Calculated properties

Task: estimate the result of a mean-field microkinetic model on rev-vdW-DF2 (worse than guessing on published processes) for thermal ALD of MoSi2 on Si-terminated hexagonal MoSi2(10-11) from MoCl4, then Si2Cl6, then H2 (doses: 10 Pa for 2 s then 100 Pa for 10 s then 100 Pa for 10 s, with 5 s purges) (remark: this model missed its lab check; some by-products' volatility is assumed; saturation is unsure, as dense layers rebuild the surface; no growth of MoSi2; that may be false, as this functional puts deposition too far uphill).
Answer: net Mo growth per cycle (100 °C) 0.00 atoms/nm² and net Si growth per cycle (100 °C) 0.00 atoms/nm²